crystal  space group  system  method  result
Al2YSi2  P-3m1  -  DFT (r2SCAN)  shear modulus G 46 GPa; Young's modulus 117 GPa
Zn3Sm2Li10  I4/mmm  -  DFT (PBEsol)  PBEsol energy gap between non-f states at the valency found in the Hubbard-I limit 0.0 eV
MnNi2Se3  P-6m2  -  r²SCAN linear response  width of the magnon spectrum calculated by linear response 332 meV; Weiss constant θ from linear-response Jij -572 K; spin-wave speed c from linear-response exchange parameters 45.3 km/s
Pd4Os3Re5  P3m1  -  DFT (r2SCAN)  enthalpy of formation 0.0 eV per atom
Li2MgC2O6  R3  no spin  hybrid DFT (HSE06)  mean atomic volume 10 Å³ per atom
MnPa2Si5  Amm2  -  DFT (r2SCAN)  crystallographic density Dx 8.11 g/cm3; cohesive energy 5.33 eV per atom; density of states at the Fermi level 0.644 per eV per atom
ZnCs2SiS4  C2  -  hybrid DFT (HSE06)  computed electronic band gap 4.4 eV
ScSi3  Pm-3m  -  DFT (PBE)  net spin moment 0.0 μB/atom